Calculated properties

Crystal, System, Method, Remark, Result
substitutional H on an O site in amorphous indium yttrium oxide (In/Y = 5/1), "Fermi level at the conduction band minimum, against ½O2 and ½H2", r²SCAN, a learned potential made the glass; not checked against measurements, σ of the defect formation energy E^f over all sampled sites for q = +1 0.14 eV
an O vacancy holding one H in amorphous In-Sn oxide (In:Sn = 9:1), "Fermi level at the conduction band minimum, against ½O2 and ½H2", r²SCAN, "a learned potential made the glass; not checked against measurements; some of its traps are shallow in r2SCAN, and may ionise in a larger cell", σ of the defect formation energy E^f over all sampled sites for q = +1 0.53 eV
"O_i defect in amorphous In-Ga-Zn oxide, cation ratio In:Ga:Zn = 1:3:2", "Fermi level at the conduction band minimum, against ½O2", DD-PBE0, "a learned potential made the glass; not checked against measurements, and a related check on crystals missed", σ of the defect formation energy E^f over all sampled sites for q = -2 0.40 eV
"oxygen vacancy in amorphous mixed In–Sn oxide, metal ratio In:Sn = 5:1", "Fermi level at the conduction band minimum, against ½O2", HISS, "a learned potential made the glass; not checked against measurements; some of its traps are shallow in r2SCAN, and may ionise in a larger cell; at some sites another trap is over 1 eV lower", σ of the defect formation energy E^f over all sampled sites for q = 0 0.82 eV
"H_i defect in amorphous Sn-Zn oxide, cation ratio Sn:Zn = 1:2", "Fermi level at the conduction band minimum, against ½H2", HISS, "a learned potential made the glass; not checked against measurements; some of its traps are shallow in r2SCAN, and may ionise in a larger cell", "σ of the defect formation energy E^f over all sampled sites for q = -1 0.46 eV; std. dev. of ΔE_f among defect sites (charge state -1, only hydride sites kept at -1) 0.40 eV"
an O vacancy in amorphous In-Mg oxide (In:Mg = 5:1), "Fermi level at the conduction band minimum, against ½O2", HSE06, a learned potential made the glass; not checked against measurements, σ of the defect formation energy E^f over all sampled sites for q = +2 0.75 eV
an O vacancy in amorphous In-Hf oxide (In:Hf = 5:1), "Fermi level at the conduction band minimum, against ½O2", HISS, a learned potential made the glass; not checked against measurements, σ of the defect formation energy E^f over all sampled sites for q = +2 0.53 eV
"H_i defect in amorphous In-Si oxide, cation ratio In:Si = 5:1", "Fermi level at the conduction band minimum, against ½H2", HSE06, "a learned potential made the glass; not checked against measurements; some of its traps are shallow in r2SCAN, and may ionise in a larger cell", σ of the defect formation energy E^f over all sampled sites for q = -1 0.44 eV
"H_i defect in amorphous In-Zn oxide, cation ratio In:Zn = 1:5", "Fermi level at the conduction band minimum, against ½H2", r²SCAN, a learned potential made the glass; not checked against measurements, "std. dev. of ΔE_f among defect sites (charge state -1, only hydride sites kept at -1) 0.32 eV"
amorphous gallium zinc oxide (2:1 Ga:Zn) with one O replaced by Cl, "Fermi level at the conduction band minimum, against ½Cl2 and ½O2", HISS, "a learned potential made the glass; not checked against measurements; some of its traps are shallow in r2SCAN, and may ionise in a larger cell", σ of the defect formation energy E^f over all sampled sites for q = -1 0.58 eV
two hydrogen atoms substituting for one oxygen atom in a low-density amorphous InGaZnO4 model (4.75 g/cm³), "Fermi level at the conduction band minimum, against ½O2 and ½H2", DD-PBE0, a learned potential made the glass; not checked against measurements, σ of the defect formation energy E^f over all sampled sites for q = 0 0.47 eV
"H_i defect in amorphous In-Sn-Zn oxide, cation ratio In:Sn:Zn = 4:1:1", "Fermi level at the conduction band minimum, against ½H2", DD-PBE0, a learned potential made the glass; not checked against measurements, "σ of the defect formation energy E^f over all sampled sites for q = +1 0.26 eV; std. dev. of ΔE_f among defect sites (charge state -1, only hydride sites kept at -1) 0.35 eV"